Calculated properties

bare C54-TiSi2(001), C atom (bonded to H and 2 C; one of 4 alike) of intact adsorbed CoCp2, coverage 0.64 per nm²
functional: r²SCAN ΔSCF on r²SCAN+rVV10 geometries
remark: not checked against measurements; the thin slab distorts; the surface is metastable, as it has a lower form; partly dissociated, with a bond stretched by over 18%; a charge-transfer final state, so the main line may lie higher
ΔBE(C 1s) vs. C bonded to 4 H in gas-phase CH4, after adding the work function Φ of the adsorbate-free surface: -3.34 eV
screening contribution to the C 1s binding energy shift with respect to C bound to 4 H in gaseous CH4, with the work function of the adsorbate-free surface added: -3.85 eV

Ru(C6H6)(ads) → Ru(ads) + C6H6(ads) on Ru(10-11)
functional: RPBE//rev-vdW-DF2
remark: this method puts whole depositions too far uphill
energy change of the surface reaction, each species adsorbed on its own: -0.44 eV

bare monoclinic ZrO2(-111), O atom (in HO2; bonded to O, and to 2 Zr of the surface) of reacted H2O2 (split into HO2 (on Zr) and H (on O)), coverage 0.75 per nm²
functional: r²SCAN on r²SCAN+rVV10 geometries
remark: other products may be lower; less sure, as electrons probably drifted into a level that the hole pulls down
Bader charge on O in the core-hole state, including the charge of the hole: -0.34 e
screening electrons gained by the adsorbate with the core hole (Bader count, which overstates charge transfer): 0.41

F-substituted β-Si3N4(10-10) (1.5 N nm⁻² removed from the bare surface, 3 F added per N removed), periodic surface cell, 1.32 nm² in area
functional: HSE06//r²SCAN+rVV10
remark: a rebuilt layer, which a real surface needn't reach
ΔE_vac vs. the unmodified surface (referenced to the potential deep in the slab): 0.43 eV

4H-SiC, iron atom occupying a silicon lattice site (Fe_Si), 4H polytype, hexagonal silicon site, q = -1, 5 unpaired spins
functional: r2SCAN
off-center displacement of Fe: 0.00 Å

3-atom In cluster on the W(110) surface, lowest-energy isomer identified, without surface reaction
functional: PBEsol
remark: the same calculation in r2SCAN+rVV10 missed its lab check
−E_form per atom of the adsorbed cluster, relative to isolated adatoms (positive = stable): 0.18 eV
E_(N−1) + E1 − EN (adsorbed clusters and isolated adatom): 0.29 eV
Eb/n relative to isolated gas-phase atoms (positive = bound): 3.49 eV

a-Si2N2O surface with 1.7 NH2 nm⁻², 3.4 OH nm⁻² and 3.4 NH nm⁻², reaction O-H* + Hf(NMe2)4 → O-Hf(NMe2)3* + HNMe2 (with further changes of bonds; Hf(NMe2)4 = tetrakis(dimethylamido)hafnium), 1.18 nm² of surface per supercell
functional: HSE06-D3(BJ)//r²SCAN+rVV10
remark: r2SCAN+rVV10 missed its lab check on barriers; crowded by its periodic images; its edge-sharing tetrahedra may be unusually reactive; one patch of a glass that a learned potential made; the adsorbed molecule has a nearly broken bond; the slab has a lower form
activation barrier relative to the adsorbed state: 0.05 eV

Σ39 (752)[-111] symmetric tilt grain boundary in CsCl-type RuAl
functional: LAK + Landauer transport
remark: the same calculation in r2SCAN missed its lab check on pure metals' clean boundaries
RA: 1.06 fΩ m²
mean reflection coefficient for electrons: 59.0 %
ballistic Landauer conductance per unit area: 0.5581 ×10¹⁵ S/m²